DFT results

Task: estimate the scalar-relativistic r²SCAN result for a single gas-phase pair of neutral Ca and Xe atoms (screened-to-unscreened ratio of the internuclear potential, for the lowest state found) (remark: not checked against measurements).
Answer: screening function (2 Å apart) 0.000978, screening function (2.2 Å apart) 0.000575, screening function (2.4 Å apart) 0.000341, screening function (2.6 Å apart) 0.000208, screening function (2.8 Å apart) 0.000133 and screening function (3 Å apart) 8.99e-05

Task: estimate the scalar-relativistic r²SCAN result for a single gas-phase pair of neutral Kr and Cd atoms (screened-to-unscreened ratio of the internuclear potential, for the lowest state found) (remark: not checked against measurements).
Answer: screening function (1.3 Å apart) 0.00308, screening function (1.4 Å apart) 0.00228, screening function (1.5 Å apart) 0.00169, screening function (1.6 Å apart) 0.00126, screening function (1.8 Å apart) 0.000710 and screening function (2 Å apart) 0.000410

Task: estimate the scalar-relativistic r²SCAN result for a single gas-phase pair of neutral B and O atoms (screened-to-unscreened ratio of the internuclear potential, for the lowest state found) (remark: not checked against measurements).
Answer: screening function (0.05 Å apart) 0.726, screening function (0.07 Å apart) 0.653, screening function (0.1 Å apart) 0.563, screening function (0.125 Å apart) 0.499, screening function (0.15 Å apart) 0.441 and screening function (0.2 Å apart) 0.345

Task: estimate the scalar-relativistic r²SCAN result for an isolated pair of neutral C and Xe atoms (lowest electronic state found, the interaction energy over the bare nuclei's repulsion) (remark: not checked against measurements).
Answer: screening function (0.15 Å apart) 0.340, screening function (0.2 Å apart) 0.263, screening function (0.25 Å apart) 0.204, screening function (0.3 Å apart) 0.161, screening function (0.35 Å apart) 0.131 and screening function (0.4 Å apart) 0.109

Task: estimate the scalar-relativistic r²SCAN result for an isolated pair of neutral V and Os atoms (lowest electronic state found, the interaction energy over the bare nuclei's repulsion) (remark: not checked against measurements; r2SCAN's free V atom has a configuration that isn't the lowest in CCSD(T); lacks spin-orbit coupling, which matters here).
Answer: screening function (1.6 Å apart) -6.99e-05 and screening function (1.8 Å apart) -0.000268

Task: estimate the scalar-relativistic r²SCAN result for a single gas-phase pair of neutral Hg and Tl atoms (screened-to-unscreened ratio of the internuclear potential, for the lowest state found) (remark: not checked against measurements).
Answer: screening function (1 Å apart) 0.00437 and screening function (1.1 Å apart) 0.00311

Q: What does scalar-relativistic r²SCAN give for a single gas-phase pair of neutral Ca and Re atoms (screened-to-unscreened ratio of the internuclear potential, for the lowest state found) (remark: not checked against measurements)?
A: The screening function (0.3 Å apart) is 0.119, the screening function (0.35 Å apart) is 0.0925, the screening function (0.4 Å apart) is 0.0726, the screening function (0.45 Å apart) is 0.0572, the screening function (0.5 Å apart) is 0.0457 and the screening function (0.6 Å apart) is 0.0302.

Task: estimate the scalar-relativistic r²SCAN result for a single gas-phase pair of neutral V and Pd atoms (screened-to-unscreened ratio of the internuclear potential, for the lowest state found) (remark: not checked against measurements; r2SCAN's free V atom has a configuration that isn't the lowest in CCSD(T)).
Answer: screening function (1.5 Å apart) 0.000707, screening function (1.6 Å apart) 0.000347, screening function (1.8 Å apart) -7.46e-05 and screening function (2 Å apart) -0.000282

Task: estimate the scalar-relativistic r²SCAN result for a single gas-phase pair of neutral Mn and Sb atoms (screened-to-unscreened ratio of the internuclear potential, for the lowest state found) (remark: not checked against measurements).
Answer: screening function (0.7 Å apart) 0.0239, screening function (0.8 Å apart) 0.0169, screening function (0.9 Å apart) 0.0123, screening function (1 Å apart) 0.00896, screening function (1.1 Å apart) 0.00646 and screening function (1.2 Å apart) 0.00458

Task: estimate the scalar-relativistic r²SCAN result for an isolated pair of neutral Kr and I atoms (lowest electronic state found, the interaction energy over the bare nuclei's repulsion) (remark: not checked against measurements).
Answer: screening function (1.3 Å apart) 0.00389, screening function (1.4 Å apart) 0.00294, screening function (1.5 Å apart) 0.00222, screening function (1.6 Å apart) 0.00169, screening function (1.8 Å apart) 0.000991 and screening function (2 Å apart) 0.000570

Task: estimate the scalar-relativistic r²SCAN result for an isolated pair of neutral Sb and Ba atoms (lowest electronic state found, the interaction energy over the bare nuclei's repulsion) (remark: not checked against measurements).
Answer: screening function (2.4 Å apart) -1.53e-05 and screening function (2.6 Å apart) -8.77e-05

Task: estimate the scalar-relativistic r²SCAN result for a single gas-phase pair of neutral S and V atoms (screened-to-unscreened ratio of the internuclear potential, for the lowest state found) (remark: not checked against measurements; r2SCAN's free V atom has a configuration that isn't the lowest in CCSD(T)).
Answer: screening function (1.4 Å apart) 0.00215, screening function (1.5 Å apart) 0.000879, screening function (1.6 Å apart) -7.49e-05 and screening function (1.8 Å apart) -0.00125

Q: What does scalar-relativistic r²SCAN give for a single gas-phase pair of neutral Tc and Bi atoms (screened-to-unscreened ratio of the internuclear potential, for the lowest state found) (remark: not checked against measurements; r2SCAN's free Tc atom has a configuration that isn't the lowest in CCSD(T); lacks spin-orbit coupling, which matters here)?
A: The screening function (2 Å apart) is 8.94e-05, the screening function (2.2 Å apart) is -3.23e-05 and the screening function (2.4 Å apart) is -8.72e-05.

Task: estimate the scalar-relativistic r²SCAN result for a single gas-phase pair of neutral N and Os atoms (screened-to-unscreened ratio of the internuclear potential, for the lowest state found) (remark: not checked against measurements; lacks spin-orbit coupling, which matters here).
Answer: screening function (0.8 Å apart) 0.0139, screening function (0.9 Å apart) 0.00853, screening function (1 Å apart) 0.00502, screening function (1.1 Å apart) 0.00267, screening function (1.2 Å apart) 0.00109 and screening function (1.3 Å apart) 1.67e-05

Task: estimate the scalar-relativistic r²SCAN result for a single gas-phase pair of neutral Kr and Nb atoms (screened-to-unscreened ratio of the internuclear potential, for the lowest state found) (remark: not checked against measurements).
Answer: screening function (0.7 Å apart) 0.0238, screening function (0.8 Å apart) 0.0171, screening function (0.9 Å apart) 0.0126, screening function (1 Å apart) 0.00922, screening function (1.1 Å apart) 0.00678 and screening function (1.2 Å apart) 0.00500

Q: What does scalar-relativistic r²SCAN give for a single gas-phase pair of neutral Mg and V atoms (screened-to-unscreened ratio of the internuclear potential, for the lowest state found) (remark: not checked against measurements)?
A: The screening function (0.15 Å apart) is 0.365, the screening function (0.2 Å apart) is 0.278, the screening function (0.25 Å apart) is 0.218, the screening function (0.3 Å apart) is 0.178, the screening function (0.35 Å apart) is 0.146 and the screening function (0.4 Å apart) is 0.116.

Q: What does scalar-relativistic r²SCAN give for a single gas-phase pair of neutral Li and Lu atoms (screened-to-unscreened ratio of the internuclear potential, for the lowest state found) (remark: not checked against measurements)?
A: The screening function (1.5 Å apart) is 0.00223, the screening function (1.6 Å apart) is 0.00166, the screening function (1.8 Å apart) is 0.000886, the screening function (2 Å apart) is 0.000365, the screening function (2.2 Å apart) is 1.63e-05 and the screening function (2.4 Å apart) is -0.000186.

Task: estimate the scalar-relativistic r²SCAN result for a single gas-phase pair of neutral Be and W atoms (screened-to-unscreened ratio of the internuclear potential, for the lowest state found) (remark: not checked against measurements; lacks spin-orbit coupling, which matters here).
Answer: screening function (2.2 Å apart) -0.000744

Task: estimate the scalar-relativistic r²SCAN result for a single gas-phase pair of neutral Ga and Re atoms (screened-to-unscreened ratio of the internuclear potential, for the lowest state found) (remark: not checked against measurements; lacks spin-orbit coupling, which matters here).
Answer: screening function (1.6 Å apart) 0.000490, screening function (1.8 Å apart) 0.000138, screening function (2 Å apart) -2.99e-05 and screening function (2.2 Å apart) -9.52e-05

Q: What does scalar-relativistic r²SCAN give for an isolated pair of neutral Zr and Cs atoms (lowest electronic state found, the interaction energy over the bare nuclei's repulsion) (remark: not checked against measurements; r2SCAN's free Zr atom has a configuration that isn't the lowest in CCSD(T))?
A: The screening function (3 Å apart) is -4.6e-05.

Q: What does scalar-relativistic r²SCAN give for a single gas-phase pair of neutral Sb and Pt atoms (screened-to-unscreened ratio of the internuclear potential, for the lowest state found) (remark: not checked against measurements; lacks spin-orbit coupling, which matters here)?
A: The screening function (2 Å apart) is -4.41e-05 and the screening function (2.2 Å apart) is -0.000121.

Q: What does scalar-relativistic r²SCAN give for an isolated pair of neutral Zr and Pd atoms (lowest electronic state found, the interaction energy over the bare nuclei's repulsion) (remark: not checked against measurements; r2SCAN's free Zr atom has a configuration that isn't the lowest in CCSD(T))?
A: The screening function (1.6 Å apart) is 0.000436, the screening function (1.8 Å apart) is 6.4e-06, the screening function (2 Å apart) is -0.000188 and the screening function (2.2 Å apart) is -0.000268.

Q: What does scalar-relativistic r²SCAN give for a single gas-phase pair of neutral In and Pb atoms (screened-to-unscreened ratio of the internuclear potential, for the lowest state found) (remark: not checked against measurements)?
A: The screening function (0.4 Å apart) is 0.0605, the screening function (0.45 Å apart) is 0.0477, the screening function (0.5 Å apart) is 0.0385, the screening function (0.6 Å apart) is 0.0260, the screening function (0.7 Å apart) is 0.0176 and the screening function (0.8 Å apart) is 0.0121.

Task: estimate the scalar-relativistic r²SCAN result for a single gas-phase pair of neutral He and Na atoms (screened-to-unscreened ratio of the internuclear potential, for the lowest state found) (remark: not checked against measurements).
Answer: screening function (0.6 Å apart) 0.106, screening function (0.7 Å apart) 0.0829, screening function (0.8 Å apart) 0.0623, screening function (0.9 Å apart) 0.0455, screening function (1 Å apart) 0.0327 and screening function (1.1 Å apart) 0.0233